Computed values

At the PET-OMat-S (machine-learned potential) level, YCo4Sn2Ge4 (#121) shows a polycrystalline shear modulus in the Voigt-Reuss-Hill approximation of 58.57 GPa, a polycrystalline Young's modulus (Hill) of 150.8 GPa, a single-crystal elastic constant C11 of 223.1 GPa, a single-crystal elastic constant C12 of 46.98 GPa, a single-crystal elastic constant C13 of 77.34 GPa and a single-crystal elastic constant C33 of 215.6 GPa.

At the PET-OMat-S (machine-learned potential) level, Sc3Hf2ZrN6 (#12) shows a polycrystalline shear modulus in the Voigt-Reuss-Hill approximation of 155.5 GPa, a polycrystalline Young's modulus (Hill) of 377.4 GPa, a ν (Hill average) of 0.213, a polycrystalline longitudinal sound velocity of 7.342 km/s, a polycrystalline shear wave velocity of 4.433 km/s and a Debye temperature ΘD from the average sound velocity of 643.4 K.

At the PET-OMAD-S (machine-learned potential) level, Au2In3 (P63/mmc) shows a polycrystalline shear modulus in the Voigt-Reuss-Hill approximation of 14.37 GPa, a polycrystalline Young's modulus (Hill) of 40.40 GPa, a single-crystal elastic constant C11 of 81.43 GPa, a single-crystal elastic constant C12 of 67.02 GPa, a single-crystal elastic constant C13 of 58.93 GPa and a single-crystal elastic constant C33 of 116.2 GPa.

According to MACE-MPA-0+D3(BJ) (machine-learned potential), Cs2MgZnAg2S4 (#21) has a polycrystalline shear modulus in the Voigt-Reuss-Hill approximation of 11.16 GPa, a polycrystalline Young's modulus (Hill) of 28.83 GPa, an ω_max(Γ) of the simulation cell of 333.0 cm⁻¹, an excess enthalpy over a mechanical mixture of Cmme CsMgAgS2 and Cmme CsZnAgS2 of -4.561 meV per atom, a ν (Hill average) of 0.291 and a polycrystalline longitudinal sound velocity of 2.940 km/s.